Computed values

Task: estimate the DFT (r2SCAN) result for an O atom (neighbours Zn at 1.88 Å (which has 4 O), In at 2.07 Å (4 O), In at 2.18 Å (5 O); 3.01 Å from the defect) at an O vacancy holding one H (charge 0; as H on metal; the missing O was bonded to 4 In; nearest metals In at 2.1 Å, In at 2.2 Å, In at 2.6 Å, In at 2.7 Å and Ga at 3.6 Å) in low-density non-crystalline InGaZnO₄ (mass density 5.53 g/cm³) (remark: not checked against measurements; a learned potential made the glass; this form is never the stable one in HSE06).
Answer: oxygen-17 isotropic hyperfine coupling (HFC) -27.4 MHz, smallest-magnitude principal component of the oxygen-17 hyperfine interaction -16.3 MHz, oxygen-17 principal hyperfine parameter A of intermediate magnitude -16.7 MHz and largest-magnitude principal value of the ¹⁷O hyperfine tensor -49.1 MHz